First-principles data

We ran r2SCAN + Landauer transport on Al substituting for Ni at the asymmetric 52.2° grain boundary (3 -4 0)/(2 -11 10) (Σ75) in CsCl-type NiAl (lowest arrangement found, 6.5 antisite atoms per nm²) (remark: this method missed its lab check on pure metals' clean boundaries; includes any change in the boundary's own structure; may depend on the cell's size; may not be converged) and found that its ΔRA relative to the clean boundary is 0.259 fΩ m².

When P at the Σ7 (321)[-111] symmetric tilt grain boundary in bcc Mo (substituting for Mo, 2.69 solute atoms per nm²) is calculated with r2SCAN + Landauer transport (remark: this method missed its lab check on pure metals' clean boundaries; the solute changed the boundary's structure; may not be converged), the ΔRA relative to the clean boundary is 0.283 fΩ m², the areal resistance is 1.05 fΩ m², the average probability of electron reflection is 55.5 % and the G/A (Landauer) is 0.5293 ×10¹⁵ S/m².

When Ti substituting for Al at the (211) twin boundary in θ-CuAl2 (areal solute density 1.36 atoms/nm²) is calculated with LAK + Landauer transport (remark: the same calculation in r2SCAN missed its lab check on pure metals' clean boundaries; may include another fault beside the boundary; may not be converged), the ΔRA relative to the clean boundary is 0.127 fΩ m², the areal resistance is 1.07 fΩ m², the average probability of electron reflection is 50.1 % and the G/A (Landauer) is 0.4658 ×10¹⁵ S/m².

When F segregated to the Σ75 (3 -4 0)/(2 -11 10) asymmetric grain boundary (52.2°) in fcc Cu (lowest-energy structure located, 8.34 solutes per nm²) is calculated with LAK + Landauer transport (remark: the same calculation in r2SCAN missed its lab check on pure metals' clean boundaries; the solute changed the boundary's structure), the ΔRA relative to the clean boundary is 1.001 fΩ m², the areal resistance is 1.20 fΩ m², the average probability of electron reflection is 58.4 % and the G/A (Landauer) is 0.4853 ×10¹⁵ S/m².

When the S-decorated (10-11)[1-210] symmetric tilt grain boundary in hcp Ru (Ru-site substitution, solute areal density 2.53 nm⁻²) is calculated with LAK + Landauer transport (remark: the same calculation in r2SCAN missed its lab check on pure metals' clean boundaries; may not be converged), the ΔRA relative to the clean boundary is 0.31 fΩ m², the areal resistance is 0.598 fΩ m², the average probability of electron reflection is 49.3 % and the G/A (Landauer) is 0.8251 ×10¹⁵ S/m².

When interstitial N at the Σ5(310)[001] STGB in CsCl-type RuAl (areal solute density 1.18 atoms/nm²) is calculated with PBEsol + Landauer transport (remark: the same calculation in r2SCAN missed its lab check on pure metals' clean boundaries), the ΔRA relative to the clean boundary is 0.19 fΩ m², the areal resistance is 2.42 fΩ m², the average probability of electron reflection is 76.0 % and the G/A (Landauer) is 0.3141 ×10¹⁵ S/m².

When interstitial C at the asymmetric 35.4° grain boundary (1 -4 1)/(-11 -4 5) (Σ27) in fcc Rh (site ranked 1 of 129 from the most stable by a learned potential, 1.09 solute atoms per nm²) is calculated with LAK + Landauer transport (remark: the same calculation in r2SCAN missed its lab check on pure metals' clean boundaries), the ΔRA relative to the clean boundary is 0.024 fΩ m², the areal resistance is 0.456 fΩ m², the mean reflection coefficient for electrons arriving from the (1 -4 1) grain is 52.3 %, the mean reflection coefficient for electrons arriving from the (-11 -4 5) grain is 51.8 % and the G/A (Landauer) is 1.140 ×10¹⁵ S/m².

When F in the Σ = 5 (210) symmetric tilt boundary of fcc Ir, tilt axis [001] (Ir-site substitution, solute areal density 3.03 nm⁻²) is calculated with r2SCAN + Landauer transport (remark: this method missed its lab check on pure metals' clean boundaries; the solute changed the boundary's structure; may not be converged), the ΔRA relative to the clean boundary is 0.329 fΩ m², the areal resistance is 0.787 fΩ m², the average probability of electron reflection is 61.7 % and the G/A (Landauer) is 0.7842 ×10¹⁵ S/m².

When Cu on the Al site at the Σ5 (310)[001] symmetric tilt grain boundary of L1_2 Al3Sc (areal solute density 0.95 atoms/nm²) is calculated with PBEsol + Landauer transport (remark: the same calculation in r2SCAN missed its lab check on pure metals' clean boundaries; may not be converged), the ΔRA relative to the clean boundary is 0.030 fΩ m², the areal resistance is 1.79 fΩ m², the average probability of electron reflection is 51.0 % and the G/A (Landauer) is 0.2851 ×10¹⁵ S/m².

We ran PBEsol + Landauer transport on Mo substituting for Si at the asymmetric 60° grain boundary (-9 3 4)/(-5 -1 20) in C11b MoSi2 (lowest arrangement found, 6.63 antisite atoms per nm²) (remark: the same calculation in r2SCAN missed its lab check on pure metals' clean boundaries; includes any change in the boundary's own structure; a lower structure may exist; sensitive to the cell, as the crystal has few channels) and found that its ΔRA relative to the clean boundary is 11.4 fΩ m².